DFT results

With r2SCAN+rVV10, we obtain for Bi(0001) on a baryte-type BaSO4(001) substrate a vertical distance across the interface of 2.65 Å. Calculations on an AlN(11-20) (P63mc)/Si3N4(10-10) (P31c) heterostructure with r2SCAN+rVV10 with HSE06 band edges yield a ΔEv (AlN relative to Si3N4) of -0.79 eV and a ΔEc (AlN relative to Si3N4) of -1.29 eV. With r2SCAN+rVV10 with HSE06 band edges, we obtain for a NiSi2(111) (Fm-3m)/MoSe2(0001) (P63/mmc) Schottky contact (remark: this method failed a lab check: a barrier's change between two metals on one substrate) an n-type Schottky barrier height of 0.56 eV and a p-type Schottky barrier height of 0.84 eV. With r2SCAN+rVV10, we obtain for InSb(110) (F-43m) covered by CuScS2(11-20) (P3m1) an interface separation energy of 0.57 J m-2, a shortest distance across the interface of 2.61 Å and an interface dipole barrier of 0.02 eV. With HSE06, we obtain for a Si(110) (Fd-3m)/Ga2AsP(100) (P-4m2) [zincblende (110)] heterostructure (remark: not checked against measurements) a ΔEv (Si relative to Ga2AsP) of -0.01 eV and a ΔEc (Si relative to Ga2AsP) of -0.65 eV. With r2SCAN+rVV10, we obtain for Co2Al9(001) (P21/c) covered by Pd3Sn(100) (Pm-3m) an interface separation energy of 5.20 J m-2, a shortest distance across the interface of 2.49 Å and a work function of Pd3Sn minus that of Co2Al9 of 0.85 eV. With r2SCAN+rVV10, we obtain for P6/mmm TaB2(0001) on I4mm BaSrTi2O6(100) [perovskite (110)] a shortest distance across the interface of 2.14 Å and an interface dipole barrier of 1.10 eV. Calculations on P63/mmc Hf2S(0001) on Pnma SrZrO3(001) with r2SCAN+rVV10 yield a shortest distance across the interface of 2.12 Å and an interface dipole barrier of 2.15 eV. Calculations on substitutional Te on the As site at the NiAl(001)/GaAs(001) interface (0.78×10¹⁴ per cm²) with r2SCAN (remark: the reference site may not be converged; an idealized interface; this method failed its lab check on Si and Ge) yield an E(solute at interface) − E(solute in bulk GaAs) of -0.90 eV. With HSE06, we obtain for an AgGaSe2(103) (I-42d)/AgGaS2(103) (I-42d) heterostructure (remark: not checked against measurements) a ΔEv (AgGaSe2 relative to AgGaS2) of 0.47 eV and a ΔEc (AgGaSe2 relative to AgGaS2) of -0.41 eV. With HSE06 + SOC, we obtain for GaAs/In0.0625Ga0.9375As0.8125P0.1875 on GaAs(001) a ΔEc (In0.0625Ga0.9375As0.8125P0.1875 relative to GaAs) of 0.023 eV, a ΔEv (GaAs relative to In0.0625Ga0.9375As0.8125P0.1875) of 0.066 eV, a theoretical band gap of GaAs of 1.304 eV and a theoretical band gap of In0.0625Ga0.9375As0.8125P0.1875 of 1.393 eV. With r2SCAN+rVV10, we obtain for Os(0001) on a MnP-type PtSi(111) substrate (remark: this method failed its lab check) a work of interfacial separation per unit area of 3.45 J m-2, a work of adhesion Wad (at most 2γ_metal) of 3.45 J m-2 and a wetting angle θ of 93 deg.